Y4CTe2 in C2/m, (001) surface, 7.3 Å film
functional: DFT (r2SCAN)
surface energy: 0.52 J m⁻²

HoTl3 in Pm-3m, (111) surface, 5.4 Å film
functional: PET-OMat-S (machine-learned potential)
surface energy: 0.54 J m⁻²

Rh3Sn4 in R-3m, (11-20) surface plane, slab thickness = 10.2 Å
functional: vdW-DF-cx
remark: doubtful: it includes the strain energy of another functional's geometry
surface energy: 1.42 J m⁻²

Ir2PdSi2 in P4/mbm, (100) surface, 10.5 Å film
functional: DFT (r2SCAN)
surface energy: 2.21 J m⁻²